At the HSE level, CrCsF₃ [I4/mcm] shows a HSE06 gap with parallel spins of 3.70 eV.